Simulation summary

DFT-r2SCAN gives neutral V_Ru (8-fold site) in Sc4Ru3Ga (space group R-3m) (supercell of 32 atoms) an electronic density of states near the Fermi level (within about 0.4 eV) of 0.508 states/eV per atom.
DFT-r2SCAN predicts that a neutral Nb-on-Ti antisite in TiNbSi2As2 (space group P4mm) (24-atom cell) has an electronic density of states near the Fermi level (within about 0.4 eV) of 0.270 states/eV per atom.
DFT (LDA) predicts that Cd_Y (site 2 of 2) in YSi3 (space group I4/mmm) (site fraction 1/8) (remark: doubtful) has an electronic density of states near the Fermi level (within about 0.4 eV) of 0.379 states/eV per atom.
AM05 predicts that Hf4ZrBN4 (space group I4/m) has an electronic density of states near the Fermi level (within about 0.4 eV) of 0.246 states/eV per atom.
DFT-r2SCAN gives neutral V_Mg in MgFe2 (space group P6_3/mmc) (supercell of 36 atoms) an electronic density of states near the Fermi level (within about 0.4 eV) of 0.728 states/eV per atom, a spin polarization near the Fermi level of -53.44 %, a total magnetic moment per cell of 60.08 μB and a max. atomic spin moment ms of 2.792 μB.
BLYP predicts that MgTi5Ni6 (space group Immm) has an electronic density of states near the Fermi level (within about 0.4 eV) of 1.050 states/eV per atom.
DFT-PBEsol gives Hf3TiC4 (space group Cmce) an electronic density of states near the Fermi level (within about 0.4 eV) of 0.249 states/eV per atom and a ΔE_mix vs. P63/mmc TiC and P63/mmc HfC of 32.78 meV/atom.
WC predicts that HfNb2Mo3N6 (space group P312) has an electronic density of states near the Fermi level (within about 0.4 eV) of 0.381 states/eV per atom.